Computed values

When a neutral K vacancy in KCuNb2O6 (R32) (40-atom cell, from the pure elements) is calculated with PBE, the ΔEf is 2.27 eV.
When a neutral native O interstitial in α-cristobalite GeO2 (24-atom simulation cell, Ge-rich chemical potentials) is calculated with r2SCAN (remark: doubtful: it includes the strain energy of another functional's geometry), the ΔEf is 4.28 eV.
When a neutral Mg-site vacancy in MgSiO3 (R3c, rhombohedral) (relative to the pure elements, supercell of 40 atoms) is calculated with LDA (remark: doubtful: it includes the strain energy of another functional's geometry), the ΔEf is 8.93 eV.
When a neutral La-site vacancy in rhombohedral perovskite AlLaO3 (relative to the pure elements, supercell of 40 atoms) is calculated with SevenNet-l3i5 (machine-learned potential), the ΔEf is 11.67 eV.
When a neutral Rh vacancy in fcc Rh (relative to the pure elements, supercell of 27 atoms) is calculated with GFN1-xTB (tight binding), the ΔEf is 0.84 eV. Measurements on Rh (Fm-3m) find a vacancy formation energy of 1.71 eV.
We ran SevenNet-l3i5 (machine-learned potential) on neutral Si on the Nb site in NbSi3C4 (P3m1, trigonal) (relative to the pure elements, supercell of 32 atoms) and found that its ΔEf is -0.79 eV.
When a neutral N vacancy (site 4 of 4) in Ge3Si3N8 (C2) (28-atom cell, from the pure elements) is calculated with PBE+D3(BJ) (remark: doubtful: it includes the strain energy of another functional's geometry), the ΔEf is 3.23 eV.
We ran PBE+D3(BJ) on a neutral Te-on-Se antisite (next to 1 Bi and 2 Sb) in Bi3Sb3Se4Te5 (P1) (30-atom cell, from the pure elements) and found that its ΔEf is 0.20 eV.
We ran PET-MAD-S 1.6+D3(BJ) (machine-learned potential) on a neutral S-on-Se antisite (site 1 of 3) in In2Ga2SSe3 (P3m1) (under -0.5% of biaxial strain in the (0001) plane, 32-atom cell, from the pure elements) and found that its ΔEf is -0.30 eV.
We ran PET-MAD-S 1.6 (machine-learned potential) on neutral F in an interstitial position in hexagonal WSi2 (27-atom simulation cell, W-rich chemical potentials) and found that its ΔEf is 2.72 eV.
When a neutral O-site vacancy in stishovite (SiO2) (P42/mnm, tetragonal) (24-atom simulation cell, Si-rich chemical potentials) is calculated with MACE-MPA-0 (machine-learned potential), the ΔEf is 3.37 eV.
When a neutral W-on-Te antisite (site 5 of 7) in WMo3SeTe7 (P3m1) (36-atom cell, from the pure elements) is calculated with rVV10, the ΔEf is 4.29 eV.
We ran r²SCAN+SOC on a neutral W-site vacancy (site 1 of 3) in TaW3GeSi7 (Cm, monoclinic) (relative to the pure elements, supercell of 36 atoms) (remark: doubtful: it includes the strain energy of another functional's geometry) and found that its ΔEf is 3.70 eV.
We ran LDA on a neutral Sn-site vacancy in ordered Sn0.5Ge0.5S2 (P3m1, trigonal) (relative to the pure elements, supercell of 24 atoms) (remark: doubtful: it includes the strain energy of another functional's geometry) and found that its ΔEf is 3.36 eV.
When a neutral Ge-site vacancy (next to 1 Pd, 5 Pt and 2 Si) in Pt3PdGe2Si2 (Pm, monoclinic) (relative to the pure elements, supercell of 32 atoms) is calculated with PBEsol, the ΔEf is 1.11 eV.
When a neutral Mo vacancy in MoCrC2 (P-3m1) (36-atom cell, from the pure elements) is calculated with PBE (remark: doubtful: it includes the strain energy of another functional's geometry), the ΔEf is 4.86 eV.